Benchmark for α-Ti2Be17

Density
- calculated, DFT (r2SCAN): 2.48 g/cm³
- calculated, r²SCAN+rVV10: 2.49 g/cm³
- experiment: 2.46 g/cm³ (rhombohedral, X-ray density)

Melting point
- calculated, PET-MAD, by thermodynamic integration, by a universal potential: 2040 K
- experiment: 1905 K (rhombohedral)